At the HSE06@PBE level, monoclinic CdSnO₂ [P2₁/m] (external pressure of 3 GPa) shows a calculated VBM–CBM gap of 0.90 eV.
At the DFT (r2SCAN) level, monoclinic Fe₂NiPtB₄ [Pm] (-3% (001) biaxial strain) (remark: doubtful) shows an atomic volume of 8.6 Å³ per atom.
At the rigid-ion Morse (force field) level, Mg3ZnO4 [Pm-3m] (remark: without LO-TO splitting) shows a highest optical phonon frequency at Γ of 654 cm-1.
According to Tersoff (force field), trigonal SiGe [P-3m1] (+0.8% (11-20) biaxial strain) has a lowest optical-branch frequency at the BZ center (negative for an imaginary mode) of 142.8 cm-1.
At the PET-MAD-S 1.6 (machine-learned potential) level, orthorhombic In₂PSb [Pmn2₁] shows a bulk modulus B_0 of 52 GPa.
At the DFT (PBEsol) level, orthorhombic InAlAsSb [Pmm2] shows a bulk modulus B_0 of 54 GPa.
At the SevenNet-0 (machine-learned potential) level, tetragonal Mg₂Ni₂Sn [P4/mbm] (remark: without LO-TO splitting) shows a highest optical phonon frequency at Γ of 263 cm-1.
At the DFT (PBEsol) level, rhombohedral MgZnO₂ [R-3m] shows a static dielectric constant ε_0 of 16.3.